* Zr8N7 (C2/m), B interstitial: r²SCAN E_bind (single B interstitial) 0.94 eV, partial atomic volume of a single added B atom 4.7 Å^3, difference in total cell magnetic moment (with minus without one interstitial B atom) 0.00 μ_B
* AgCd2InS4 (Pmn21): derived from a search for surface states (r2SCAN) semilocal E_g(surface)/E_g(bulk) 95 %